{"formula": "BiCrBr6", "sg": "C2", "xc": "MGGAC", "magnetization M [μ_B/atom]": 0.4}